Calculated properties

With r2SCAN, we obtain for a Si vacancy with added 4 H near the interface of Si3N4 on Si(001) (1.2 Å into the Si from interface 1) (remark: one site in one model; includes a wider rearrangement of the stack; its rebonding leaves an atom further out short of a bond; not checked against measurements) a −ΔE for the capture of 4 free H atoms, with q = 0 before and after capture of 11.34 eV and a binding energy relative to 4 free H atoms (positive if bound), Fermi level at the VBM of Si of 11.34 eV.